Calculated properties

Calculations on the (11-22) surface of Cu2Be13Te14 (P3m1) with r2SCAN+rVV10 (remark: perhaps lowered by a distortion) yield a surface energy γ of 0.7 J/m^2.
With r2SCAN, we obtain for the (010) surface of Rh8ZnGeSi2 (Pm) a surface energy γ of 2.0 J/m^2.
With PBEsol, we obtain for the (112) surface of ScMnCo4Al2 (P4/mmm) a surface energy γ of 2.4 J/m^2.
Calculations on the (100) surface of LuCuZnAs2 (Pnma) with r2SCAN yield a surface energy γ of 0.7 J/m^2.
With r2SCAN, we obtain for the (10-11) surface of LaHTe (P-6m2) (remark: may be polar) a surface energy γ of 0.8 J/m^2.
Calculations on the (310) surface of SrLa3Te4 (Pm-3m) with r2SCAN yield a surface energy γ of 0.6 J/m^2.
With r2SCAN+rVV10, we obtain for the (103) surface of MgBe3Se4 (I-42m) a surface energy γ of 0.8 J/m^2.
With r2SCAN+rVV10, we obtain for the (11-20) surface of Sn4SiTe5 (R3m) (remark: perhaps lowered by a distortion) a surface energy γ of 0.4 J/m^2.
Calculations on the (31-2) surface of NaSr2Y2AsS4 (C2/m) with r2SCAN yield a surface energy γ of 0.5 J/m^2.
Calculations on the (210) surface of KCdAs (Pbca) with r2SCAN yield a surface energy γ of 0.3 J/m^2.
With r2SCAN, we obtain for the (02-21) surface of rhombohedral LaGaO3 (R-3c) a surface energy γ of 1.3 J/m^2.
With r2SCAN, we obtain for the (211) surface of Ag6Ge4Si6P12S (I-43m) (remark: may be polar) a surface energy γ of 0.8 J/m^2.